Simulation summary

- Ba1 Bi2 Sr2 (P-3m1, #164), temperature: 300: Boltzmann equation in PET-MAD, on a structure that the potential relaxed and DFT didn't orientationally averaged κph at T = 300 K from the BTE with MLIP force constants 1.31 W m-1 K-1, BTE-calculated κ_latt in the direction of easiest heat flow at 300 K (ML interatomic potential) 1.36 W m-1 K-1, phonon thermal conductivity κph in the direction where it is lowest, from the Boltzmann equation with an ML potential at 300 K 1.28 W m-1 K-1, highest-to-lowest directional ratio of lattice thermal conductivity κl at 300 K obtained by solving the BTE with a machine learning potential (MLP) 1.06, isotropic average of κl at 300 K in the absence of isotopic disorder (MLFF-based Boltzmann transport calculation) 1.31 W m-1 K-1, average phonon linewidth-to-frequency ratio at 300 K from the Boltzmann transport equation with a machine-learned interatomic potential 2.1 %